| Compound | Case | Theory | Remark | Result |
|---|---|---|---|---|
| c-[CH(O)CH$_{2}$CH$_{2}$CHCHCH]* + O* → c-[CH(O)CH$_{2}$CHCHCHCH]* + OH* on Ru(10$\bar{1}$5) | - | r2SCAN+rVV10//rev-vdW-DF2 | not checked against measurements | energy of reaction with all species adsorbed separately -0.16 eV |
| cleavage of hydrogen from surface-bound CH$_{2}$CC, with CHCC and H both staying adsorbed, on tetragonal MoSi$_{2}$(112) terminated by silicon | - | r2SCAN+rVV10//rev-vdW-DF2 | not checked against measurements | energy of reaction with all species adsorbed separately -0.47 eV |
| amorphous Ta2O5 with 4.7 OH per nm² | reaction HfI4 → HfI3* + I*, 1.27 nm² cell | r2SCAN+rVV10 | not checked against measurements; one patch of a glass that a learned potential made; the slab has a lower form | reaction energy from the separated reactants to the adsorbed products, with the surface annealed -2.10 eV |
| bare Mo(110) | reaction Hf(OtBu)4 → Hf(OtBu)3* + OtBu* (Hf(OtBu)4 = tetrakis(tert-butoxo)hafnium), 1.54 nm² cell | RPBE//r2SCAN+rVV10 | not checked against measurements | reaction energy from the separated reactants to the adsorbed products, with the surface annealed 0.78 eV |
| loss of one H atom from adsorbed CH$_{3}$CH to the surface, forming CH$_{3}$C* and H*, on Si-terminated CoSi$_{2}$(111) | - | rev-vdW-DF2 | not checked against measurements | energy of reaction with all species adsorbed separately 0.67 eV |
| the reaction CH3CH(CH3)CH3* → CH3CH(CH2)CH3* + H* on Al/Sc-terminated Al3Sc(111) | - | RPBE//rev-vdW-DF2 | not checked against measurements | energy of reaction with all species adsorbed separately 0.56 eV |
| otherwise H-covered Si(001)-2×1, with one Ge atom in the nearest like top site that isn't bonded to the site | reaction Cl* + H* → HCl(g) (recombinative desorption) at neighbouring atoms of two dimers in one row (Si-Cl and Si-H), 2.36 nm² cell | HSE06-D3(BJ)//r2SCAN+rVV10 with a CCSD(T) cluster correction | not checked against measurements | reaction energy to the adsorbed products, before desorption 3.19 eV |
| a-SiO$_{2}$ (4.1 OH/nm²) | reaction [C2H3O2]* + Ru(dmpd)2 → dmpd* + [C2H3O2]Ru(dmpd) (Ru(dmpd)2 = bis(2,4-dimethylpentadienyl)ruthenium) at a full inhibitor layer of acetic acid (bound by AcOH + OH* → C2H3O2* + H2O; 3.4 per nm²), 1.45 nm² cell | ωB97M-V//r2SCAN+rVV10 | not checked against measurements; one patch of a glass that a learned potential made; the by-product is still bonded; the slab has a lower form | reaction energy from separated reactants to an intermediate with the byproduct still bound 0.05 eV |
| CHCHCHCHCHO* → CHCHCHCHCO* + H* on Co(0001) | - | optB88-vdW//rev-vdW-DF2 | not checked against measurements | energy of reaction with all species adsorbed separately -0.18 eV |
| reaction Al(N(CH3)2)(acac)* → Al(acac)* + N(CH3)2* on Al-terminated RuAl(100) | acac: acetylacetonate | rev-vdW-DF2 | this method puts whole depositions too far uphill | energy of reaction with all species adsorbed separately 0.91 eV |
| OSG network (SiCOH) of composition Si$_{32}$C$_{16}$O$_{48}$H$_{32}$ whose bridging units are 25% CH$_{2}$ | reaction Si-O + HF → Si-F + H-O of one molecule with one Si-O bond, mean over 3 typical bonds | PBE0-D3(BJ) on r2SCAN+rVV10 geometries | the same calculation in r2SCAN+rVV10 missed its lab check on reaction energies; the glass is a bond-switching model | energy of the product minus that of the free molecule plus the empty glass 0.48 eV |
| the reaction CH* → C* + H* on Al-terminated Al3Ti(110) | - | r2SCAN+rVV10//rev-vdW-DF2 | not checked against measurements | energy of reaction with all species adsorbed separately 0.83 eV |
| CCCCC(ads) → CCC(ads) + C2(ads) on Ir(111) | - | rev-vdW-DF2 | not checked against measurements | energy of reaction with all species adsorbed separately 0.35 eV |
| the reaction CH3CCH* → CH3CC* + H* on Al-terminated Al3Ta(110) | - | rev-vdW-DF2 | not checked against measurements | energy of reaction with all species adsorbed separately 0.62 eV |
| bare Cu(111) | reaction RuO4 → RuO3* + O* at a full inhibitor layer of benzenethiol (bound by PhSH → C6H5S* + ½ H2; 5.4 per nm²), less one molecule per cell,, 1.48 nm² cell | optB88-vdW//r2SCAN+rVV10 | not checked against measurements; the inhibitors move aside, over an unknown barrier | ΔE, separated reactants → adsorbed products -1.54 eV |
| clean (110) surface of tungsten | reaction HfCl4 → HfCl3* + Cl* at a full inhibitor layer of butyl(dimethylamino)dimethylsilane (bound by SiMe2(nBu)(NMe2) → SiC8H20N* + ½ H2; 2.0 per nm²), less one molecule per cell,, 1.48 nm² cell | optB88-vdW//r2SCAN+rVV10 | not checked against measurements | ΔE, separated reactants → adsorbed products -2.26 eV |
| decomposition of adsorbed CH$_{3}$C to adsorbed CH$_{3}$ and adsorbed atomic carbon on Ni/Si-terminated NiSi(111) | - | RPBE//rev-vdW-DF2 | not checked against measurements; the surface itself rearranges | energy of reaction with all species adsorbed separately -0.07 eV |
| a-HfO$_{2}$ (6.7 OH/nm²) | reaction O-H* + Hf(MeCp)2Me(OMe) → O-Hf(MeCp)2(OMe)* + CH4 (Hf(MeCp)2Me(OMe) = methoxo(methyl)bis(methylcyclopentadienyl)hafnium) at a full inhibitor layer of (dimethylamino)trimethylsilane (bound by SiMe3(NMe2) + H* → SiC3H9* + C2H7N; 2.5 per nm²), 1.19 nm² cell | r2SCAN+rVV10 | not checked against measurements; a surface atom is drawn up, over an unknown barrier; one patch of a glass that a learned potential made | ΔE, separated reactants → adsorbed products -0.27 eV; ΔE$_{rxn}$ (separated reactants → separated products) -0.43 eV |
| bare TiN(100) | reaction C2H3O2* → CH3* + CO2 at a full inhibitor layer of acetic acid (bound by AcOH → C2H3O2* + ½ H2; 5.6 per nm²), 1.78 nm² cell | optB88-vdW//r2SCAN+rVV10 | r2SCAN+rVV10 missed its lab check on layers' densities and losses | ΔE$_{r}$ (products adsorbed on the surface) 2.15 eV; overall reaction energy to the desorbed, non-interacting products 2.74 eV; energy required to desorb the gaseous product 0.59 eV |
| the reaction SiBr3I* → SiBr2I* + Br* on Si-terminated tetragonal WSi2(112) | - | rev-vdW-DF2 | not checked against measurements; an adsorbate has partly split | energy of reaction with all species adsorbed separately -1.20 eV |
| a-Al$_{2}$O$_{3}$ (7.2 OH/nm²) | reaction [C2F3O2]* + Mo(CO)6 → [C2F3O2]Mo(CO)5* + CO at a full inhibitor layer of CF3COOH (bound by CF3COOH + OH* → C2O2F3* + H2O; 3.6 per nm²), 1.11 nm² cell | HSE06-D3(BJ)//r2SCAN+rVV10 | not checked against measurements; one patch of a glass that a learned potential made; the separated products may be too high; the slab has a lower form | ΔE$_{rxn}$ (separated reactants → separated products) 0.85 eV |
| bare Pt(111) | reaction [C6H7N]* + Ru(tmm)(CO)3 → [C6H7N]Ru(tmm)(CO)2* + CO (Ru(tmm)(CO)3 = tricarbonyl(trimethylenemethane)ruthenium) at a full inhibitor layer of aniline (bound by aniline → aniline*; 1.8 per nm²), 1.67 nm² cell | r2SCAN+rVV10 | not checked against measurements; the separated products may be too high | ΔE$_{rxn}$ (separated reactants → separated products) 0.49 eV |
| reaction Ti(CH3CH(CH3)O)4* → Ti(CH3CH(CH3)O)3(CH3C(CH3)O)* + H* on Si-terminated C49-TiSi2(021) (axes a < c < b) | - | RPBE//rev-vdW-DF2 | this method puts whole depositions too far uphill | energy of reaction with all species adsorbed separately -0.28 eV |
| the reaction MoF5* → MoF4* + F* on Si-terminated Mo5Si3(110) | - | rev-vdW-DF2 | this method puts whole depositions too far uphill | energy of reaction with all species adsorbed separately -0.16 eV |